DFT results

formula; space group; functional; a [angstrom]; lattice parameter c [angstrom]; experimental value
Gd2CuO4; I4/mmm; PBE+D3; 3.882; 11.831; a = 3.89, c = 11.85 Å (tetragonal)